DFT results

Within r2SCAN+rVV10, EuSr₂Se₃ in P3̄m1 is found to have a site moments (Eu) of 6.85 μB.
Within r2SCAN, Nb2Fe3Co in P63/mmc is found to have a site moments (Nb) of -0.09 μB, a site moments (Fe) of 2.62 μB and a site moments (Co) of 1.83 μB.
Within r2SCAN, Zn₃Fe₂Ti₃ in P6̄2m is found to have a site moments (Ti) of -0.70 μB and a site moments (Fe) of 1.88 μB.
NbCs₂I₂Cl₄ in I4/mmm was studied in r2SCAN+rVV10, where its site moments (Nb) equals 0.63 μB.
PtPd₃Co₂ in C2/m was studied in r2SCAN, where its site moments (Pt) equals 0.43 μB.
Within r2SCAN+U, CrZnMg₆O₈ in P4/mmm is found to have a site moments (Cr) of 3.22 μB.
Within r2SCAN, Cm₂Cl₅ in C2/c is found to have a site moments (Cm) of 6.29 μB.
Within r2SCAN+U, TlCeS₂O₈ in R3̄m is found to have a site moments (Ce) of 0.96 μB.
Within r2SCAN+U, PtCoO₄ in P2₁/c is found to have a site moments (Co) of 0.12 μB and a site moments (Pt) of 0.24 μB.
Mo₂V₅Nb in I4/mmm was studied in r2SCAN, where its site moments (Mo) equals -0.07 μB.
Within r2SCAN+U, PdNiRbF₆ in C2 is found to have a site moments (Ni) of 1.74 μB and a site moments (Pd) of 0.62 μB.
Within r2SCAN+rVV10, NbFeTe₂ in P2₁/c is found to have a site moments (Fe) of 2.52 μB and a site moments (Nb) of -0.38 μB.
Within r2SCAN, Zr2Co3Ru in R-3m is found to have a site moments (Zr) of -0.32 μB, a site moments (Co) of 1.56 μB and a site moments (Ru) of 0.51 μB.
Within r2SCAN+U, OsPaFeO₆ in C2/c is found to have a site moments (Fe) of 3.41 μB, a site moments (Pa) of -0.06 μB and a site moments (Os) of -1.24 μB.
Fe7Al in Fm-3m was studied in r2SCAN, where its site moments (Al) equals -0.15 μB.
Within r2SCAN+U, UBaKBr₆ in P3̄1c is found to have a site moments (U) of 2.79 μB.
Mn₅GeB₂ in I4/mcm was studied in r2SCAN, where its site moments (Ge) equals -0.15 μB and its site moments (B) equals -0.17 μB.
C12H14Cl4CuF2N2 in P21/c was studied in r2SCAN+rVV10, where its site moments (Cu) equals 0.58 μB.
Within r2SCAN, HfCe₂Se₅ in Pnma is found to have a site moments (Ce) of 1.00 μB.
Mn₂CuS₄ in Fd3̄m was studied in r2SCAN, where its site moments (Cu) equals -0.14 μB, its site moments (Mn) equals 3.54 μB and its site moments (S) equals -0.09 μB.
Within r2SCAN+rVV10, ordered Rb₁.₅K₀.₅PdAs in Pm is found to have a site moments (Pd) of 0.16 μB.
Cr₂Na₂SbS₆ in C2/m was studied in r2SCAN, where its site moments (Cr) equals 2.68 μB and its site moments (Sb) equals -0.09 μB.
Within r2SCAN+rVV10, CsYPuI6 in P312 is found to have a site moments (Y) of 0.07 μB and a site moments (Pu) of 5.57 μB.
Within r2SCAN, PtPd₃ in Pmm2 is found to have a site moments (Pt) of 0.44 μB.